First-principles data

| Compound | Case | Functional | Remark | Result |
|---|---|---|---|---|
| isolated slab with 6 metal-atom layers built from bulk P21/c Hf0.5Zr0.5O2 in the (111) orientation | plane-by-plane Hf/Zr ordering, uncovered surfaces | r2SCAN+rVV10 | the same calculation in HSE06 missed its lab check; the k-mesh can miss a band edge | IP (bulk VBM, average of both sides) 7.30 eV |
| free-standing ZrO2 slab (parent phase: tetragonal P42/nmc, orientation: (101), cation layers: 6) | (a, b, c) = (3.6, 3.6, 5.2) Å for indexing, bare slab in a (1 × 2) simulation cell | one-shot HSE06 on r2SCAN+rVV10 orbitals and geometries | not checked against measurements; the k-mesh can miss a band edge | E_vac − E_VBM averaged over both surfaces 8.07 eV; electron affinity χ (two-surface average) 2.38 eV; calculated Eg (counting any surface states) 5.68 eV |
| self-supporting (101)-cut sheet of tetragonal anatase (I41/amd) TiO2 made up of 4 layers of cations | 2×1 cell, with 2 × (O replaced by 2 F) on each face per 39 Å² cell | r2SCAN+rVV10 | not checked against measurements; the k-mesh can miss a band edge | E_vac − E_VBM averaged over both surfaces 9.60 eV; electron affinity χ (two-surface average) 6.76 eV; calculated Eg (counting any surface states) 2.85 eV |
| a free-standing (101) film of 3 cation layers cut from tetragonal (P42/nmc) HfO2 | indexed on a 3.6 × 3.6 × 5.2 Å cell, bare | r2SCAN+rVV10 | the same calculation in HSE06 missed its lab check; the k-mesh can miss a band edge | IP (bulk VBM, average of both sides) 7.70 eV |